Computed values

SmVP4 (space group Pbam) / DFT (PBE) / a: 8.746 angstrom / lattice parameter b: 13.35 angstrom / lattice parameter c: 3.638 angstrom